{"compound": "ZnAg₃Y₂", "space_group": "Pmm2", "method": "r2SCAN meta-GGA", "interband contribution to ε2 at 0.5 eV": 108, "interband contribution to ε2 at 0.75 eV": 59, "interband contribution to ε2 at 1 eV": 33, "interband contribution to ε2 at 1.25 eV": 23, "interband contribution to ε2 at 1.5 eV": 18, "interband contribution to ε2 at 2 eV": 10}
{"compound": "Rh₆Mg₅As", "space_group": "Immm", "method": "r2SCAN meta-GGA", "interband contribution to ε2 at 0.5 eV": 46, "interband contribution to ε2 at 0.75 eV": 31, "interband contribution to ε2 at 1 eV": 29, "interband contribution to ε2 at 1.25 eV": 19, "interband contribution to ε2 at 1.5 eV": 19, "interband contribution to ε2 at 2 eV": 17}